{"formula": "(110) surface of tetragonal (P42/nmc) ZrO2", "case": "indexed on the primitive cell, with water at a chemical potential of -1.5 eV from a free molecule's energy at 0 K, lowest termination found", "xc": "r2SCAN+rVV10", "remark": "this method missed its lab check", "surface energy [J/m²]": 1.59}
{"formula": "(100) surface of non-polar orthorhombic (Pbcn) Hf0.5Zr0.5O2", "case": "bare, lowest termination found", "xc": "r2SCAN+rVV10", "remark": "not checked against measurements", "surface energy [J/m²]": 2.26}
{"formula": "(0001) surface of wurtzite (P63mc) AlN", "case": "with water at a chemical potential of -1.5 eV from a free molecule's energy at 0 K, lowest termination found, mean of both sides, with OH⁻ added on the polarization's positive face and H⁺ added on its negative one", "xc": "r2SCAN+rVV10", "remark": "this method missed its lab check", "surface energy [J/m²]": 1.06}
{"formula": "(100) surface of brookite (Pbca) TiO2", "case": "long axis a, with water at a chemical potential of -1.0 eV from a free molecule's energy at 0 K, lowest termination found", "xc": "r2SCAN+rVV10", "remark": "this method missed its lab check", "surface energy [J/m²]": 1.10}
{"formula": "surface with Miller indices (-111) of HfO2 in its monoclinic P21/c structure", "case": "bare, lowest termination found", "xc": "r2SCAN+rVV10", "remark": "not checked against measurements", "surface energy [J/m²]": 1.50}
{"formula": "the (110) surface of α-PbO2-type (Pbcn) SnO2", "case": "bare, lowest termination found", "xc": "r2SCAN+rVV10", "remark": "not checked against measurements", "surface energy [J/m²]": 1.72}
{"formula": "(010) surface of θ (C2/m) Al2O3", "case": "with water at a chemical potential of -1.0 eV from a free molecule's energy at 0 K, lowest termination found", "xc": "r2SCAN+rVV10", "remark": "not checked against measurements", "surface energy [J/m²]": 2.29, "water coverage [H2O per nm²]": 0}